Simulation summary

Calculations on the (11-20) surface of Si3CGe2 (P3m1) (3.6 Å film) with DFT-PBE yield an ionization energy of 4.89 eV.
With DFT-PBE, we obtain for the (100) facet of Al2BN3 (Cmc21, #36) (13.4 Å film) an ionization energy of 4.92 eV.
Calculations on a 2D sheet of Bi4Te5S with DFT-r2SCAN (remark: doubtful) yield an ionization energy of 5.62 eV.
Calculations on a 2D sheet of Sb2Se2Te (R3m, #160) (2 layers) with PBE+D3(BJ) (remark: doubtful) yield an ionization energy of 4.56 eV.
Calculations on the (001) surface of orthorhombic Bi2Se3 (Pnma) (11.4 Å film) with vdW-DF2 yield an ionization energy of 5.69 eV.
With DFT (LDA), we obtain for the (100) facet of Cd2ZnS2Se (I-4m2, #119) (4.1 Å film) an ionization energy of 5.83 eV.
With DFT-PBEsol, we obtain for the (001) facet of YNbO4 (yttrium niobate) (P2/c, #13) (5.3 Å film) an ionization energy of 7.27 eV.
With PBE+D3(BJ), we obtain for a sheet of ScSbSe2Te (R3m) (1 layer) (remark: doubtful) an ionization energy of 5.58 eV.
With PBE0@PBE, we obtain for the (0001) facet of corundum-type indium oxide (9.8 Å film) an ionization energy of 7.99 eV. Experimentally, In2O3 (Ia-3) has an ionisation energy of 8.15 eV.
With PBE+D3(BJ), we obtain for a sheet of Ga2Te2ClI (P2/m) (2 layers) an ionization energy of 5.69 eV.
Calculations on a sheet of MoTe4Br (P-1) (2 layers) with DFT (LDA) yield an ionization energy of 5.06 eV.
Calculations on the (0001) facet of Sr3CrN3 (P63/m, #176) (10.5 Å film) with DFT-PBE (remark: doubtful) yield an ionization energy of 2.50 eV.
Calculations on the (010) facet of cotunnite-type calcium hydride (7.1 Å film) with DFT-PBE yield an ionization energy of 4.56 eV.
Calculations on a sheet of Bi2InSbTe3Se3 with HSE06@PBE yield an ionization energy of 5.71 eV.
With r²SCAN+rVV10, we obtain for the (010) surface of Ge2Sb2Te5 (Cm) (12.0 Å film) an ionization energy of 4.66 eV.
With HSE06@PBE, we obtain for the (11-20) surface of GaAl2AsSb2 (P3m1) (8.6 Å film) an ionization energy of 5.20 eV.
Calculations on a 2D sheet of 2H-tin disulfide (P-3m1, #164) (5 layers) with vdW-DF-cx yield an ionization energy of 6.62 eV. When SnS2 (P-3m1) is measured, the ionisation energy is 6.54 eV.
With DFT-PBE, we obtain for the (100) surface of SnSi2CGe2 (Imm2) (3.8 Å film) an ionization energy of 4.89 eV.
Calculations on the (10-10) surface of LiGaS2 (P-3m1) (18.3 Å film) with DFT-PBEsol yield an ionization energy of 6.31 eV.
Calculations on a 2D sheet of Si2AsP with DFT-PBE (remark: doubtful) yield an ionization energy of 5.64 eV.
With DFT-PBEsol, we obtain for a neutral Te vacancy in a sheet of InTe (36-atom cell) an ionization energy of 5.26 eV.
With DFT (LDA), we obtain for the (11-20) facet of GaBSb2 (R3m, #160) (4.0 Å film) an ionization energy of 5.07 eV.
Calculations on the (100) facet of Sr2HfZrO6 (I4/m, #87) (11.5 Å film) with DFT-r2SCAN yield an ionization energy of 6.22 eV.
Calculations on a (110) film of InAs (about 9 Å thick) with r²SCAN+D4 yield an ionization energy of 5.14 eV.